Calculated properties

| formula | symmetry | system | theory | remark | spin-up residual resistivity (spin parallel to the initial moments) [μΩ·cm] | spin-down residual resistivity (spin antiparallel to the initial moments) [μΩ·cm] |
|---|---|---|---|---|---|---|
| Co2Si | Pnma, orthorhombic | randomly distributed Si_Co substitutional defects, defect site fraction 12.0/100 overall, 18% on Co sites, FM initial guess, static ions, mean over x, y and z | PBEsol + Kubo-Greenwood | may be somewhat high, as the method gives the perfect crystal a resistivity too; the host has few or slow carriers, so it may be off severalfold; any ferromagnetism of this host is weak, and may not be real; a cell changed shape, which a film might not allow | 390 | 430 |